First-principles data

Q: What does r²SCAN+SOC give for FrGaS2 in C2/c?
A: The valence-band spin splitting is 0.00 meV, the spin-splitting parameter α of the valence band is 0.00 eV Å, the conduction-electron spin splitting is 0.00 meV and the SOC-induced spin-splitting parameter α (conduction band) is 0.00 eV Å.

Q: What does r²SCAN+SOC give for Tl2ThBr4Cl2 in C2/m?
A: The valence-band spin splitting is 0.00 meV, the spin-splitting parameter α of the valence band is 0.00 eV Å, the conduction-electron spin splitting is 0.00 meV and the SOC-induced spin-splitting parameter α (conduction band) is 0.00 eV Å.

Q: What does r²SCAN+SOC give for Cs3LaSb2O6 in P-3m1?
A: The valence-band spin splitting is 0.00 meV, the spin-splitting parameter α of the valence band is 0.00 eV Å, the conduction-electron spin splitting is 0.00 meV and the SOC-induced spin-splitting parameter α (conduction band) is 0.00 eV Å.

Task: estimate the r²SCAN+SOC result for NaSr2TcH6 in Fm-3m.
Answer: valence-band spin splitting 0.00 meV, spin-splitting parameter α of the valence band 0.00 eV Å, conduction-electron spin splitting 0.00 meV and SOC-induced spin-splitting parameter α (conduction band) 0.00 eV Å